Calculated properties

compound & symmetry & system & theory & calculated maximum gap around the Fermi energy [eV] & calculated ε(lowest unoccupied) − ε(highest occupied) [eV] \\
\hline
Mo4SSeTe6 & Cm, no. 8 & neutral Se-on-Te antisite (Se_Te) (site 3 of 6), 24-atom supercell & GW (G0W0@PBEsol) & 0.742 & 0.742 \\
Cs3GeF7 & P4/mbm, no. 127 & - & HSE06 hybrid DFT & 6.924 & 6.924 \\